Crystal & Space group & Case & Theory & Share of the heat-carrying phonons' scattering that is by four-phonon collisions at 300 K by the Boltzmann equation in r2SCAN+U [%] & Free path beyond which half of the heat is carried at 300 K by the Boltzmann equation in r2SCAN+U [nm] \\
\hline
LiCr(CO3)2 & No. 148 & temperature: 300 & r2SCAN+U & 13.4 & 24.0 \\
Mg4NiO5 & No. 194 & temperature: 300 & r2SCAN+U & 8.4 & 20.0 \\